Au2In2Sb in P-3m1, under biaxial strain of +2% in the (0001) plane, other dimensions fixed by vdW-DF3-opt1 (remark: doubtful) → near-Fermi-level density of states (DOS, window half-width ≈ 0.2 eV) 0.415 states/eV per atom